Simulation summary

At the PBE level, Be2Zn3CdTe6 (space group P1) (remark: doubtful: it includes the strain energy of another functional's geometry) shows an energy of mixing from BeZn2Te3 and BeCd2Te3 in the Imm2 structure of 4.608 meV/atom.